Simulation summary

Crystal; Space group; Theory; Remark; Formation enthalpy [eV/atom]
orthorhombic WRuCoSi3; Pmm2; HSE06; doubtful: it includes the strain energy of another functional's geometry; -0.21
rhombohedral Lu2VNiO6; R-3; PBEsol; doubtful; -2.63
orthorhombic BaPd2Al5; Immm; PET-OMat-S (machine-learned potential); -; -0.59
rhombohedral Ba2LaBiO6; R-3; PBEsol; -; -2.49
Lu5Ru4In; P4/mmm; HSE06; -; -0.59
trigonal AuAgF6; P3; PBEsol; -; -0.95
tetragonal WCo2Zn; P4/mmm; RPA@r²SCAN; doubtful: it includes the strain energy of another functional's geometry; 0.06
hexagonal BaBi; P-6m2; PET-MAD-S 1.6 (machine-learned potential); doubtful; -1.12
Ru4Co2PdNi; Amm2; HSE06; doubtful; 0.12
tetragonal AgNi2SbTe4; I-42m; LDA; doubtful: it includes the strain energy of another functional's geometry; 0.06
rhombohedral AlB6As7; R3; r²SCAN; -; -0.08
Hf5VC6; C2/m; PBEsol; -; -0.87
orthorhombic La4Pd3Li; Pmm2; vdW-DF-cx; doubtful: it includes the strain energy of another functional's geometry; -0.51
tetragonal Hf5N4; I4/m; MACE-MPA-0 (machine-learned potential); -; -1.65
rhombohedral Al5N2PAs2; R3m; MACE-MPA-0 (machine-learned potential); -; -0.57
monoclinic Mo2WTe6; C2/m; optB88-vdW; doubtful: it includes the strain energy of another functional's geometry; 0.01